DFT results

We ran HISS on a Si dangling bond (backed by three N) with As in place of the Si near the interface of Si3N4 on the polar faces of Al0.25Ga0.75N (1.0 Å into the amorphous Si3N4 from interface 2, the N face, (000-1), of Al0.25Ga0.75N against Si3N4) (remark: one site in one model; shallow levels aren't counted; includes a wider rearrangement of the stack) and found that its charge state with minimum formation energy at the Al$_{0.25}$Ga$_{0.75}$N VBM is 1 e and its stable defect charge state at E$_F$ = E$_C$ of Al$_{0.25}$Ga$_{0.75}$N is -2 e.
We ran HISS on a Ga dangling bond (backed by three N) with added SH near the interface of Al2O3 on Al0.25Ga0.75N(0001) (0.8 Å into the Al0.25Ga0.75N from interface 1, the Ga face, (0001), of Al0.25Ga0.75N against Al2O3) (remark: one site in one model; shallow levels aren't counted; a lower structure may be missing; the passivant also bonds to other atoms; the passivant doesn't stay bonded at the defect; the defect moves or rebonds away from this site; a nearby site is lower; a lower state of another sort isn't counted; its depth differs with its charge) and found that its charge state with minimum formation energy at the Al$_{0.25}$Ga$_{0.75}$N VBM is 2 e and its stable defect charge state at E$_F$ = E$_C$ of Al$_{0.25}$Ga$_{0.75}$N is 0.00 e.